Calculated properties

PET-OMat-S (machine-learned potential) gives Nb₃VC₂N₂ [No. 123] a lowest optical phonon frequency at Γ (imaginary shown as negative) of -155.8 cm-1. GFN1-xTB (tight binding) predicts that Ga₂Al₂P₂AsSb [No. 25] has an average volume per atom of 23.1 Å^3/atom. HSE06 predicts that BiSnAu [No. 156] has a calculated energy band gap of 0.00 eV. PBEsol predicts that Cu₂Ni₃Ti [No. 123] (remark: without LO-TO splitting) has a highest Γ-point phonon frequency of 300 cm-1. LDA gives chalcopyrite CdSiP₂ (uniaxial strain ε = +2.4% along [110]) an average volume per atom of 20.7 Å^3/atom. HSE06 predicts that NbSi₂C₃ [No. 186] has a formation energy per atom of -0.01 eV per atom. PET-OMAD-S (machine-learned potential) predicts that chalcopyrite MgSiP2 [I-42d] (on the lattice of CdSiP2) has a lowest optical phonon frequency at Γ (imaginary shown as negative) of 110.3 cm-1. OFR2 gives NbAlBa₂O₆ [No. 47] (with the lattice vectors of Pb₂AlNbO₆) a calculated energy band gap of 0.51 eV.